Simulation summary

CaPbPt3O8 (R3m, #160) by PBE0@PBE -> computed direct gap E_g,dir 2.761 eV
MnCr2O4 (Fd-3m) by PBEsol -> E_f -1.8 eV per atom
InAlP2 (P-4m2, #115) by rVV10 -> G_VRH 37.67 GPa, polycrystalline Young's modulus (Hill) 95.78 GPa, C11 128.9 GPa, C12 28.89 GPa, C13 52.86 GPa
Cd4S2SeTe (Pmmm, #47) by PBE -> volume 24 Å3/atom
IrAgCuAl9 (P4mm, #99), biaxial ε_∥ = +0.75%, (001) plane by PBE -> electronic DOS in a window of about ±0.4 eV centered on the Fermi energy 0.346 states/eV per atom, average in-plane stress (tensile positive) 1.216 GPa
GaAlN2 (P4/mmm, #123) by PBEsol (remark: without LO-TO splitting) -> highest-frequency Γ mode without LO–TO splitting 642 cm^-1
PZT 50/50 (Pb2ZrTiO6) (P4mm, #99), biaxial ε_∥ = -2%, (100) plane by GLLB-SC -> reciprocal of the direction-averaged inverse hole effective mass 0.625 m_e
BaHfO2S (P4/mmm, #123), P = 3 GPa by PBE -> cell parameter a 4.222 Å, lattice parameter c 5.050 Å, density ρ 7.007 g/cm^3, average nearest-neighbor distance 2.369 Å, mean distance between the barium site and the 4 closest atoms 2.986 Å
SrMg2 Laves phase by r²SCAN -> electronic DOS in a window of about ±0.4 eV centered on the Fermi energy 0.674 states/eV per atom
BaSnSO6 (F-43m) by r²SCAN (remark: without LO-TO splitting) -> highest-frequency Γ mode without LO–TO splitting 768 cm^-1
MgZnO2 (R-3m, #166) by HSE06@PBE -> computed E_gap 4.5 eV [lab value: Mg0.5Zn0.5O (alloy): band gap = 4.5 eV (film)]
Al2PAs (P3m1), +1% uniaxial strain along [0001] by HSE06@PBE -> computed direct gap E_g,dir 2.916 eV